First-principles data

OH-terminated amorphous SiO<sub>2</sub> (4.1 OH nm⁻²), reaction Ru(tmm)(CO)3 → Ru(tmm)(CO)2* + CO (Ru(tmm)(CO)3 = tricarbonyl(trimethylenemethane)ruthenium) at a full inhibitor layer of trimethoxy(phenyl)silane (bound by SiPh(OMe)3 + H* → SiC8H11O2* + CH4O; 2.1 per nm²), supercell area 1.45 nm², p<sub>gas</sub> = 10 Pa
functional: transition-state theory on optB88-vdW//r²SCAN+rVV10
remark: not checked against measurements; one patch of a glass that a learned potential made; the slab has a lower form; with estimated vibrations
log10(net TOF / s⁻¹) at 150 °C, without competing reactions: -21.1
log10(net TOF / s⁻¹) at 250 °C, without competing reactions: -17.4
log10(net TOF / s⁻¹) at 350 °C, without competing reactions: -14.9

clean tungsten (110) surface, reaction [C7H7N]H* + Hf(NMe2)4 → [C7H7N]Hf(NMe2)3* + HNMe2 (Hf(NMe2)4 = tetrakis(dimethylamido)hafnium) at a full inhibitor layer of p-toluidine (bound by toluidine → C7H8N* + ½ H2; 2.0 per nm²), supercell area 1.48 nm², p<sub>gas</sub> = 10 Pa
functional: transition-state theory on optB88-vdW//r²SCAN+rVV10
remark: not checked against measurements; with estimated vibrations
log10(net TOF / s⁻¹) at 150 °C, without competing reactions: -0.8
log10(net TOF / s⁻¹) at 250 °C, without competing reactions: -1.9
log10(net TOF / s⁻¹) at 350 °C, without competing reactions: -2.7

amorphous Si<sub>3</sub>N<sub>4</sub> with 4.3 NH<sub>2</sub> and 4.3 NH per 100 Å² of surface, reaction N-H* + MoCl5 → N-MoCl4* + HCl at a full inhibitor layer of pinacolborane (bound by HBpin + H* → BC6H12O2* + H2; 1.7 per nm²), supercell area 1.16 nm², p<sub>gas</sub> = 10 Pa
functional: transition-state theory on rev-vdW-DF2//r²SCAN+rVV10
remark: not checked against measurements; its edge-sharing tetrahedra may be unusually reactive; one patch of a glass that a learned potential made; other bonds change too; the slab has a lower form; with estimated vibrations
log10(net TOF / s⁻¹) at 250 °C, without competing reactions: -3.2
log10(net TOF / s⁻¹) at 400 °C, without competing reactions: -2.8
log10(net TOF / s⁻¹) at 550 °C, without competing reactions: -2.5

clean TiN(100), reaction RuCp2 → C10H9Ru* + H* (by C-H scission, with the H going to the surface's N; RuCp2 = bis(cyclopentadienyl)ruthenium) at a full inhibitor layer of butanethiol (bound by BuSH → C4H9S* + ½ H2; 5.6 per nm²), less one molecule per cell,, supercell area 1.78 nm², p<sub>gas</sub> = 10 Pa
functional: transition-state theory on rev-vdW-DF2//r²SCAN+rVV10
remark: not checked against measurements; a higher saddle may lie on the way; an unconfirmed saddle; other bonds change too; the product can fall back, so it assumes a further step that takes 1 s; the reference layer relaxed to a lower form; with estimated vibrations
log10(net TOF / s⁻¹) at 150 °C, without competing reactions: -43.5
log10(net TOF / s⁻¹) at 250 °C, without competing reactions: -37.5
log10(net TOF / s⁻¹) at 350 °C, without competing reactions: -33.4

clean ruthenium (0001) surface, reaction [C2H3O2]* + HfCpCl3 → Cl* + [C2H3O2]Hf(C5H5)Cl2* (HfCpCl3 = trichloro(cyclopentadienyl)hafnium) at a full inhibitor layer of acetic acid (bound by AcOH → C2H3O2* + ½ H2; 7.6 per nm²), less one molecule per cell,, supercell area 1.57 nm², p<sub>gas</sub> = 10 Pa
functional: transition-state theory on r²SCAN+rVV10
remark: not checked against measurements; with estimated vibrations
log10(net TOF / s⁻¹) at 150 °C, without competing reactions: -6.7
log10(net TOF / s⁻¹) at 250 °C, without competing reactions: -5.8
log10(net TOF / s⁻¹) at 350 °C, without competing reactions: -5.2

clean molybdenum (110) surface, reaction Ru(EtCp)2 → Ru(EtCp)* + EtCp* (Ru(EtCp)2 = bis(ethylcyclopentadienyl)ruthenium) at a full inhibitor layer of butanal (bound by butanal → C4H7O* + ½ H2; 5.9 per nm²), supercell area 1.54 nm², p<sub>gas</sub> = 10 Pa
functional: transition-state theory on optB88-vdW//r²SCAN+rVV10
remark: not checked against measurements; a structure isn't fully relaxed; from a constrained structure, not a true saddle; its electronic state is in doubt; the final products' energy is unknown; with estimated vibrations
log10(net TOF / s⁻¹) at 150 °C, without competing reactions: -91.3
log10(net TOF / s⁻¹) at 250 °C, without competing reactions: -74.2
log10(net TOF / s⁻¹) at 350 °C, without competing reactions: -62.5

OH-terminated amorphous Al<sub>2</sub>O<sub>3</sub> (7.2 OH nm⁻²), reaction Mo(CO)6 → Mo(CO)5* + CO at a full inhibitor layer of (dimethylamino)trimethylsilane (bound by SiMe3(NMe2) + H* → SiC3H9* + C2H7N; 2.7 per nm²), supercell area 1.11 nm², p<sub>gas</sub> = 10 Pa
functional: transition-state theory on r²SCAN+rVV10
remark: not checked against measurements; from a constrained structure, not a true saddle; one patch of a glass that a learned potential made; the separated products may be too high; the slab has a lower form; with estimated vibrations
log10(net TOF / s⁻¹) at 150 °C, without competing reactions: -18.9
log10(net TOF / s⁻¹) at 250 °C, without competing reactions: -15.4
log10(net TOF / s⁻¹) at 350 °C, without competing reactions: -12.9

OH-terminated amorphous HfO<sub>2</sub> (6.7 OH nm⁻²), reaction O-H* + HfCl4 → O-HfCl3* + HCl at a full inhibitor layer of trimethoxy(propyl)silane (bound by Si(nPr)(OMe)3 + H* → SiC5H13O2* + CH4O; 2.5 per nm²), supercell area 1.19 nm², p<sub>gas</sub> = 10 Pa
functional: transition-state theory on optB88-vdW//r²SCAN+rVV10
remark: not checked against measurements; from a constrained structure, not a true saddle; one patch of a glass that a learned potential made; the true top may be higher; with estimated vibrations
log10(net TOF / s⁻¹) at 150 °C, without competing reactions: -7.1
log10(net TOF / s⁻¹) at 250 °C, without competing reactions: -5.8
log10(net TOF / s⁻¹) at 350 °C, without competing reactions: -5.1

clean copper (111) surface, reaction HfCp(NMe2)3 → Hf(NMe2)3* + C5H5* (HfCp(NMe2)3 = (cyclopentadienyl)tris(dimethylamido)hafnium), supercell area 0.88 nm², p<sub>gas</sub> = 10 Pa
functional: transition-state theory on optB88-vdW//r²SCAN+rVV10
remark: r2SCAN+rVV10 missed its lab check on sticking probabilities; a lower path may exist; crowded by its periodic images; the product can fall back, so it assumes a further step that takes 1 s; with estimated vibrations
log10(net TOF / s⁻¹) at 150 °C, without competing reactions: -6.7
log10(net TOF / s⁻¹) at 250 °C, without competing reactions: -6.5
log10(net TOF / s⁻¹) at 350 °C, without competing reactions: -6.6
log10(net TOF / s⁻¹) at 450 °C, without competing reactions: -7.7

OH-terminated amorphous TiO<sub>2</sub> (4.1 OH nm⁻²), reaction O-H* + MoO2Cl2 → O-MoO2Cl* + HCl at a full inhibitor layer of trimethoxy(propyl)silane (bound by Si(nPr)(OMe)3 + H* → SiC5H13O2* + CH4O; 2.0 per nm²), supercell area 1.46 nm², p<sub>gas</sub> = 10 Pa
functional: transition-state theory on HSE06-D3(BJ)//r²SCAN+rVV10
remark: not checked against measurements; from a constrained structure, not a true saddle; one patch of a glass that a learned potential made; the products lie above the transition state; with estimated vibrations
log10(net TOF / s⁻¹) at 250 °C, without competing reactions: 4.2
log10(net TOF / s⁻¹) at 400 °C, without competing reactions: 4.2
log10(net TOF / s⁻¹) at 550 °C, without competing reactions: 4.0

hydroxylated m-ZrO<sub>2</sub>(-111), bridging OH coverage 4.5 nm⁻², reaction O-H* + Mo(NtBu)2(NMe2)2 → O-Mo(NtBu)2(NMe2)* + HNMe2 (Mo(NtBu)2(NMe2)2 = bis(tert-butylimido)bis(dimethylamido)molybdenum), supercell area 1.33 nm², p<sub>gas</sub> = 10 Pa
functional: transition-state theory on ωB97M-V//r²SCAN+rVV10
remark: r2SCAN+rVV10 missed its lab check on sticking probabilities; a lower path may exist; includes a rearrangement of the surface
log10(net TOF / s⁻¹) at 150 °C, without competing reactions: 2.6
log10(net TOF / s⁻¹) at 250 °C, without competing reactions: 4.0
log10(net TOF / s⁻¹) at 350 °C, without competing reactions: 4.0
log10(net TOF / s⁻¹) at 450 °C, without competing reactions: 3.0